Simulation summary

compound  symmetry  system  functional  remark  defect concentration at which κ_latt(300 K) is 10% below its defect-free value [per cm³]  defect concentration at which κ_latt(300 K) is 50% below its defect-free value [per cm³]
zinc-blende InAs  F-43m  B on As's site, charge -2, no free-carrier scattering  HSE06 (partly with r2SCAN force constants) + T-matrix and Boltzmann transport  the same calculation in r2SCAN missed its lab check on dopants that give free carriers; the defect's scattering is probably a little low  2.9e+19  4.9e+20